Computed values

AgMg2B3 (space group P-3m1) by r2SCAN with the coupling to phonons → Sommerfeld coefficient γ in r2SCAN 4.11 mJ/(mol K²)
BiSn2Rh3(10-11) (space group P6/mmm) by r2SCAN → work function 4.57 eV
W4Zr3N12(111) (space group P4/nbm) by r2SCAN → surface energy 1.23 J/m²
CeBa2O4 (space group Pbam) by HSE06 → computed least direct gap 4.26 eV
PaGe2 (space group Cmmm) by r2SCAN → magnetic moment 0.00 μB per atom
Ti8Hg6PbSrO24 (space group R3) by r2SCAN with the gap of HSE06, with independent particles → film's extinction coefficient k at 633 nm 0.00, film's refractive index n at 633 nm 2.51
CsNa2Sn3Sb3 (space group P3m1) by HSE06 → computed band gap 0.37 eV
NbOCl (space group R3m) by r2SCAN+rVV10 → magnetic moment 0.00 μB per atom
Ta2Ca4O9 (space group P-3c1) by Boltzmann equation in r2SCAN → share of the lattice thermal conductivity that is tunnelling between modes at 300 K by the Boltzmann equation in r2SCAN 10.31 %, ratio of the best direction's lattice thermal conductivity to the worst's at 300 K by the Boltzmann equation in r2SCAN 1.07, lattice thermal conductivity in its worst direction at 300 K by the Boltzmann equation in r2SCAN 4.74 W/(m K), mean width of the phonons, as a share of their frequency, at 300 K by the Boltzmann equation in r2SCAN 2.04 %, mean lattice thermal conductivity at 300 K by the Boltzmann equation in r2SCAN 4.86 W/(m K)
Zn6Ag6Y (space group Immm) by r2SCAN → phonon-limited resistivity at 300 K along the best direction in r2SCAN, with any correction for spin-orbit coupling 16.59 μΩ cm
Ni13VO16 (space group P4/mmm) by r2SCAN+U → density 6.14 g/cm³, energy above competing phases 67 meV/atom
FeAlN2 (space group P-4m2), temperature: 300 by Boltzmann equation in r2SCAN → mean width of the phonons, as a share of their frequency, at 300 K by the Boltzmann equation in r2SCAN 0.38 %, share of the lattice thermal conductivity that is tunnelling between modes at 300 K by the Boltzmann equation in r2SCAN 0.05 %